{"compound": "In2Ga3P5", "space_group": "I-4m2", "system": "on the lattice of In2Ga3As5", "method": "HSE06", "theoretical smallest direct gap [eV]": 1.169, "measured": "Ga0.6In0.4P (alloy, F-43m): band gap 1.85 eV (approximate; 30-35 nm film made by In ion implantation of GaP(111) and annealing)"}
{"compound": "AgCuAlIn3 intermetallic", "space_group": "No. 24", "method": "rev-vdW-DF2", "remark": "doubtful: it includes the strain energy of another functional's geometry", "energy of mixing from AgCuIn4 and AgCuAl4 in the P4/mmm structure [meV/atom]": 40.98}
{"compound": "Pb9Te2Se", "space_group": "No. 12", "method": "HSE06", "density of states within about 0.4 eV of the Fermi level [states/eV per atom]": 0.435}
{"compound": "magnesium cadmium sulfide (MgCd3S4)", "space_group": "No. 160", "system": "-4.5% biaxial strain in the (10-10) plane, other dimensions held", "method": "PBEsol", "remark": "without LO-TO splitting", "highest zone-center phonon frequency [cm⁻¹]": 403}
{"compound": "hafnium titanium platinum phosphide (HfTi2Pt4P4)", "space_group": "No. 121", "method": "r2SCAN", "hole mass (harmonic mean over directions) [m_e]": 0.487}
{"compound": "tantalum oxide (TaO)", "space_group": "No. 166", "system": "at 8 GPa", "method": "MACE-MPA-0 (machine-learned potential)", "remark": "without LO-TO splitting", "highest zone-center phonon frequency [cm⁻¹]": 374}
{"compound": "half-Heusler ScPtSb", "space_group": "F-43m", "method": "r2SCAN", "shear modulus (Hill average) [GPa]": 60.45, "Young's modulus (Hill average) [GPa]": 156.1, "elastic constant C11 [GPa]": 191.3, "elastic constant C12 [GPa]": 90.90, "elastic constant C44 [GPa]": 68.42, "Poisson's ratio (Hill average)": 0.291}
{"compound": "magnesium platinum oxide (Mg2PtO4)", "space_group": "No. 55", "method": "TASK", "theoretical smallest direct gap [eV]": 2.840}
{"compound": "HgSb2Se2Cl2", "space_group": "No. 12", "method": "PBEsol", "lowest optical phonon at the zone centre (negative if imaginary) [cm⁻¹]": 21.39}
{"compound": "TiSiC2", "space_group": "No. 186", "system": "-4.5% biaxial strain in the (10-10) plane", "method": "rMS-RPBEl", "volume [Å³ per atom]": 11.2}
{"compound": "HfTiFe4 intermetallic", "space_group": "No. 216", "method": "GAM", "remark": "doubtful", "formation energy [eV per atom]": -0.15}
{"compound": "A15 V3Ga", "method": "optPBE-vdW", "lowest optical phonon at the zone centre (negative if imaginary) [cm⁻¹]": 87.23}
{"compound": "Zn4RhCu", "space_group": "I4/mmm", "method": "r2SCAN", "bulk modulus [GPa]": 109}
{"compound": "MoPt4 intermetallic", "space_group": "No. 87", "system": "+1% biaxial strain in the (001) plane", "method": "r2SCAN", "lattice constant a [Å]": 6.299, "lattice constant c [Å]": 3.862, "density [g/cm³]": 18.99, "mean distance to the nearest neighbour [Å]": 2.742, "shortest distance from Mo to its first shell of neighbours [Å]": 2.754, "longest distance from Mo to its first shell of neighbours [Å]": 2.820}
{"compound": "Co2AlGe2", "space_group": "P-3m1", "method": "r2SCAN", "density [g/cm³]": 7.285, "mean distance to the nearest neighbour [Å]": 2.375, "lattice constant a [Å]": 4.021, "lattice constant c [Å]": 4.723, "mean distance from the Al site to its 6 nearest neighbours [Å]": 2.437}
{"compound": "LaOs2Al2B", "space_group": "P4/mmm", "method": "PET-OMat-S (machine-learned potential)", "formation energy [eV per atom]": -0.55}